First-principles data

Calculations on CaMnO8P2 [C2/m] with r²SCAN+U yield a net spin moment of 0.00 μB/atom.

Calculations on As2S3Si3 [P1] with r²SCAN+rVV10 yield a crystallographic density D_x of 2.91 g/cm^3, an energy relative to the most stable decomposition products of 23 meV atom⁻¹ and a cohesive energy of 4.17 eV/atom.